{"compound": "low-density amorphous InGaZnO4 (5.53 g/cm³)", "system": "O atom (bonded to 2 In, 1 Ga and 1 Zn; 3.04 Å from the defect) at interstitial H (charge -1; as H on metal; nearest metals In at 1.8 Å, In at 2.3 Å, Ga at 3.2 Å, Zn at 3.5 Å and Ga at 3.5 Å)", "method": "LAK on r²SCAN geometries", "remark": "such values missed their lab check; a learned potential made the glass; usually not the lowest form at this charge; the sign means little, as η is near 1", "nuclear quadrupole coupling constant C_Q of ¹⁷O [MHz]": -2.18}
{"compound": "amorphous In-Ga-Zn oxide (In:Ga:Zn = 1:3:6)", "system": "O atom (bonded to 1 In and 3 Zn at 1.94 to 2.09 Å), defect-free, quenched sample 3", "method": "LAK on r²SCAN geometries", "remark": "such values missed their lab check; a learned potential made the glass", "nuclear quadrupole coupling constant C_Q of ¹⁷O [MHz]": 2.06}